DFT results

Within r²SCAN, Hf$_{6}$SiGe$_{5}$ (C2) is found to have a mean distance between the hafnium site and the 7 closest atoms of 2.792 Å.
χ-WCo$_{3}$ (-2.4% biaxial strain in the (0001) plane) was studied in HSEsol, where its net spin moment equals 0.6 μ_B/atom.